| crystal | space group | theory | remark | formation energy [eV atom⁻¹] |
|---|---|---|---|---|
| Ni₅SiP | No. 123 | HSE06 hybrid DFT | doubtful: it includes the strain energy of another functional's geometry | -0.51 |
| NbSi₂C₃ | No. 186 | DFT (PBEsol) | - | 0.02 |
| ScNb2Si2 | P4/mbm | DFT (PBEsol) | - | -0.79 |
| Zr₄Ta₄SiGe₃ | No. 38 | rMS-RPBEl | doubtful: it includes the strain energy of another functional's geometry | -0.70 |
| intermetallic Ti₂Ru₃Ga | No. 123 | DFT (PBEsol) | - | -0.66 |
| Fr₂Li₃I₄Br | No. 12 | r2SCAN meta-GGA | - | -1.71 |
| intermetallic Cu₃Al₅ | No. 25 | HSE06 hybrid DFT | doubtful: it includes the strain energy of another functional's geometry | -0.08 |
| beryllium magnesium telluride BeMg₃Te₄ | No. 215 | DFT (PBEsol) | - | -0.67 |
| silver tin antimonide Ag₅SnSb | No. 123 | DFT-LDA | - | 0.07 |
| sodium lithium telluride NaLiTe | No. 129 | DFT (PBEsol) | - | -0.98 |
| Sc2InAl2N5 | I4mm | HSE06 hybrid DFT | - | -1.14 |
| Ba3Bi2 | P-3m1 | r2SCAN meta-GGA | - | -1.16 |